First-principles data

compound & space group & case & method & remark & result \\
\hline
cubic Zr4Co7Ge6 & Im-3m, #229 & Mn replacing Zr, 25% Mn & EV93 & doubtful & DOS within ~0.4 eV of EF 0.490 states/eV per atom; total spin moment per cell 4.045 μB \\
rhombohedral Au3AgSn3 & R-3, #148 & Cd replacing Ag, 1 in 4 & HSE & - & DOS within ~0.4 eV of EF 0.317 states/eV per atom \\
tetragonal Ba2Rh3IrSn4 & P-4m2, #115 & - & r2SCAN+SOC & - & DOS within ~0.4 eV of EF 0.595 states/eV per atom \\
monoclinic Y4AsP2Se & P2/m, #10 & Te replacing Se, 1 in 4 & HSE & - & DOS within ~0.4 eV of EF 0.203 states/eV per atom \\
RuRh2 & I4/mmm & neutral Rh vacancy, 27-atom cell & GGA-PBEsol & - & DOS within ~0.4 eV of EF 1.128 states/eV per atom \\
Rh5Ge7 & I4mm & - & HSE & - & DOS within ~0.4 eV of EF 0.316 states/eV per atom \\
tetragonal CoPt8 & I4/mmm, #139 & - & OFR2 & - & DOS within ~0.4 eV of EF 1.139 states/eV per atom; spin polarization near EF -12.60 %; maximum spin magnetic moment on a single atom 2.143 μB \\
rhombohedral HfZr2Ti4N7 & R3m, #160 & Pb replacing Ti (site 1 of 4), 8.33% Pb & HSE & - & DOS within ~0.4 eV of EF 0.224 states/eV per atom \\
orthorhombic Nb3W3Mo2 & Immm, #71 & - & HSE & - & DOS within ~0.4 eV of EF 0.438 states/eV per atom \\
tetragonal Ti2MoP2 & P4/mbm, #127 & - & DFT-LDA & - & DOS within ~0.4 eV of EF 0.601 states/eV per atom \\
A15 V3Au & Pm-3n & Lu substituting for Au, 1 in 8 & r2SCAN+D3(BJ) & - & DOS within ~0.4 eV of EF 1.268 states/eV per atom \\
cubic NbNi5 & F-43m, #216 & - & HISS & - & DOS within ~0.4 eV of EF 0.423 states/eV per atom \\
tetragonal V4Mo3Fe & P4/mmm, #123 & - & r²SCAN & doubtful & DOS within ~0.4 eV of EF 0.678 states/eV per atom; spin polarization near EF 10.99 %; maximum spin magnetic moment on a single atom 2.455 μB \\
tetragonal Ru6RhAl7 & P4/mmm, #123 & - & HISS & - & DOS within ~0.4 eV of EF 0.479 states/eV per atom; GH 135.5 GPa; Young's modulus (Voigt–Reuss–Hill average) 340.7 GPa; elastic stiffness constant C11 411.0 GPa; elastic stiffness constant C12 141.4 GPa; elastic stiffness constant C13 146.6 GPa \\
Ta9Co2S6 & P-62m & - & r2SCAN+rVV10 & - & DOS within ~0.4 eV of EF 0.499 states/eV per atom \\
tetragonal Ba2Mg4Sn3Sb & P-4m2, #115 & neutral vacancy on the Sb sublattice, 40-atom cell & optB88-vdW & - & DOS within ~0.4 eV of EF 0.246 states/eV per atom \\
Nb2PtSi2 & C2/m & - & OFR2 & doubtful: the average over energy may be far from the value at the Fermi level itself, and can even change the other way & DOS within ~0.4 eV of EF 0.405 states/eV per atom \\
hexagonal NiNbP2 & P63/mmc, #194 & W replacing Nb, 1 in 8 & HSE & - & DOS within ~0.4 eV of EF 0.284 states/eV per atom \\
tetragonal La2Pd2In & P4/mbm, #127 & - & vdW-DF & - & DOS within ~0.4 eV of EF 0.679 states/eV per atom \\
L12 CrPt3 & - & Zn replacing Pt, 1 in 24 & r²SCAN & - & DOS within ~0.4 eV of EF 0.996 states/eV per atom; spin polarization near EF 53.16 %; total spin moment per cell 23.52 μB; maximum spin magnetic moment on a single atom 3.214 μB \\
tetragonal Co2PtNi & P4/mmm, #123 & neutral antisite Co on the Pt sublattice, 32-atom cell & GAM & - & DOS within ~0.4 eV of EF 1.152 states/eV per atom; spin polarization near EF -75.43 %; total spin moment per cell 41.27 μB; maximum spin magnetic moment on a single atom 1.986 μB \\
tetragonal BaPd4SnP2 & P4/mmm, #123 & neutral vacancy on the Pd sublattice, 32-atom cell & HSE & - & DOS within ~0.4 eV of EF 0.435 states/eV per atom \\
tetragonal MoRh6Sn & P4/mmm, #123 & Ge replacing Sn, 1 in 4 & BEEF-vdW & - & DOS within ~0.4 eV of EF 0.742 states/eV per atom \\
Ti3B2 & P4/mbm & - & TPSS & - & DOS within ~0.4 eV of EF 0.967 states/eV per atom \\
monoclinic Au8Cu3 & C2/m, #12 & neutral H in an interstitial position, 33-atom cell & vdW-DF3-opt1 & - & DOS within ~0.4 eV of EF 0.288 states/eV per atom \\
CoAuIn & Imma & - & vdW-DF-cx & - & DOS within ~0.4 eV of EF 0.926 states/eV per atom; spin polarization near EF -56.95 %; maximum spin magnetic moment on a single atom 0.961 μB \\
tetragonal Pt12Pd3Ga & P4/mmm, #123 & neutral vacancy on the Pd sublattice (site 2 of 2), 32-atom cell & GGA-PBEsol & - & DOS within ~0.4 eV of EF 1.203 states/eV per atom \\
monoclinic Hf2Zr2Co2In5 & P2/m, #10 & neutral vacancy on the Zr sublattice, 33-atom cell & GGA-PBEsol & - & DOS within ~0.4 eV of EF 0.595 states/eV per atom \\
Sr5Al5Sn & P-6m2 & neutral B interstitial, 44-atom cell & SCAN+rVV10 & - & DOS within ~0.4 eV of EF 0.335 states/eV per atom \\
monoclinic Nb10LiGa7 & Cm, #8 & far pair & r²SCAN & - & DOS within ~0.4 eV of EF 0.499 states/eV per atom \\
tetragonal Y2PtCu4Ga3 & P-4m2, #115 & neutral antisite Ga on the Y sublattice, 30-atom cell & HISS & - & DOS within ~0.4 eV of EF 0.363 states/eV per atom \\
Fe2Co5Ni3 & P3m1 & Pt substituting for Co (site 5 of 5), 20% Pt & HSE & - & DOS within ~0.4 eV of EF 0.366 states/eV per atom; spin polarization near EF -40.15 %; total spin moment per cell 16.41 μB; maximum spin magnetic moment on a single atom 3.178 μB \\